We ran r²SCAN with spin–orbit coupling on InNbTi3 (Cmcm) and found that its In orbital moment for magnetization along the a axis is -0.003 Bohr magnetons and its orbital moment μL of In for spins parallel to the c axis is -0.002 Bohr magnetons.

We ran r²SCAN with spin–orbit coupling on GaCr5V6 (Immm) and found that its magneto-crystalline anisotropy energy density K_MCA is 0.024 MJ/m³ and its E_MAE is 0.0021 meV per magnetic atom.

We ran r²SCAN with HSE06 band edges on a native oxygen interstitial in indium orthovanadate-V and found that its (2+/3+) charge transition level above the VBM is 0.76 eV.

We ran r²SCAN with HSE06 band edges on a native niobium interstitial in lutetium orthoniobate (LuNbO4) (P2/c) and found that its (1+/2+) charge transition level above the VBM is 3.20 eV, its (1+/2+) charge transition level below the CBM is 1.77 eV, its (0/1+) charge transition level above the VBM is 3.83 eV, its (0/1+) charge transition level below the CBM is 1.14 eV, its (1−/0) charge transition level above the VBM is 4.21 eV and its (1−/0) charge transition level below the CBM is 0.76 eV.